NbRu5Al4 in P4/mmm, no. 123 was studied in LAK, where its volume per atom equals 14.3 Å^3/atom.
Within PET-OMat-S (machine-learned potential), CuNi2Sn in P4/mmm, no. 123 is found to have a G_VRH of 56.90 GPa, an isotropic Young's modulus in the Voigt–Reuss–Hill (VRH) scheme of 151.2 GPa, a c11 of 209.4 GPa, a c12 of 104.6 GPa, a c13 of 125.3 GPa and a c33 of 192.0 GPa.
Within DFT (r2SCAN), AuPbBi in P3m1, no. 156 is found to have a ΔE_f of -0.04 eV/atom.
SnGeSc4S8 in R3m (on the lattice of SnGeSc4Se8) was studied in hybrid DFT (HSE06), where its calculated energy gap equals 2.02 eV.